First-principles data

* Y_i in amorphous TiO2, charge +3, mean over cells: r²SCAN (remark: a learned potential made the glass) Bader charge of Y at the start of migration 2.32 e, total magnetic moment in the initial state of migration 0.0 μ_B, nearest-neighbour distance of Y in the initial state of migration 2.23 Å, E_strain of the glass (initial state of migration) 2.52 eV
* cubic Y2O3 (Ia-3), Al on Y's site next to Si on Y's site, charge -1, on the Y site with 6 O at 2.28 Å and the Y site with 6 O at 2.25 to 2.33 Å: r²SCAN atoms-in-molecules (AIM) charge of one yttrium atom 4.6 Å from the defect's center 2.19 e, atoms-in-molecules (AIM) charge of one yttrium atom 4.7 Å from the defect's center 2.19 e, mean Bader charge on 2 Y atoms at 4.9 Å from the defect centre 2.20 e, atoms-in-molecules (AIM) charge of one oxygen atom 5.1 Å from the defect's center -1.46 e, atoms-in-molecules (AIM) charge of one yttrium atom 5.4 Å from the defect's center 2.20 e
* RuAl (ruthenium monoaluminide) (Pm-3m), Y diffusion via vacancies, on Ru's site, paired with a vacancy of Ru: r²SCAN Q_Bader(Y), lowest-energy state 1.37 e, μ(Y) in the lowest-energy state 0 μ_B, defect relaxation volume in the ground state 14.3 Å3, d_min(Y-Al) in the lowest-energy configuration 2.81 Å, d_min(Y-Ru) in the lowest-energy configuration 2.89 Å
* TaB2 (tantalum diboride) (P6/mmm), Y diffusion via vacancies, on Ta's site, paired with a vacancy of Ta: r²SCAN q_Bader(Y) at the transition state 1.54 e, transition-state yttrium magnetic moment 0 μ_B, defect relaxation volume in the saddle-point configuration 10.6 Å3, closest Y-B contact in the saddle-point configuration 2.46 Å, closest Y-Ta contact in the saddle-point configuration 3.07 Å
* Ir (iridium) (Fm-3m), Y diffusion via vacancies, on Ir's site, paired with a vacancy of Ir: r²SCAN q_Bader(Y) at the transition state 1.67 e, transition-state yttrium magnetic moment 0 μ_B, defect relaxation volume in the saddle-point configuration 6.4 Å3, closest Y-Ir contact in the saddle-point configuration 2.70 Å